Calculated properties

Within hybrid DFT (HSE06), a film with its surfaces parallel to the (100) planes of CoZnSn (about 10 Å thick (on the ordered crystal's own axes), with Fe for the outermost Co) (remark: doubtful: the cells may be in different spin or electronic states, so their differences needn't come from the stated change) is found to have a work function φ of 4.36 eV.
Within DFT (LDA), a 2D form of VSn2S4Se2 (C2/m, no. 12) (1 layer) is found to have a work function φ of 6.05 eV.
a (010)-oriented VCr5 surface (Cmmm, no. 65) (6.0 Å film) was studied in DFT (LDA), where its work function φ equals 4.56 eV.
a (101)-oriented Sc4Rh5In surface (P4/mmm, no. 123) (12.6 Å film) was studied in DFT (PBEsol), where its work function φ equals 3.50 eV.
Within DFT (r2SCAN), the (11-20) surface of Sc2C (P-3m1) (11.5 Å film) is found to have a work function φ of 3.03 eV.
Within DFT (PBEsol), a film with its surfaces parallel to the (100) planes of Ni2Si (about 8 Å thick, with Pt for the outermost Ni) is found to have a work function φ of 5.11 eV.
Within WC, a (110)-oriented MgY2 surface (P4/mmm, no. 123) (7.8 Å film) is found to have a work function φ of 2.48 eV.
Within DFT (LDA), a (001) film of Ca3Mg2In2 (about 10 Å thick (on the ordered crystal's own axes), with Li for the outermost Ca) is found to have a work function φ of 3.17 eV.
The (010) surface of Y5HfN6 (C2/m) (15.2 Å film) was studied in hybrid DFT (HSE06), where its work function φ equals 2.53 eV.
Within DFT (r2SCAN), a (110)-oriented Ir3ZnGa2 surface (P4/mmm, no. 123) (6.4 Å film) is found to have a work function φ of 5.08 eV.
a (010)-oriented YAsSe surface (Pnma, no. 62) (9.6 Å film) was studied in hybrid DFT (HSE06) (remark: doubtful), where its work function φ equals 4.85 eV.
Within DFT (PBEsol), a (100)-oriented V3Mo4 surface (I4/mmm, no. 139) (7.6 Å film) is found to have a work function φ of 4.02 eV.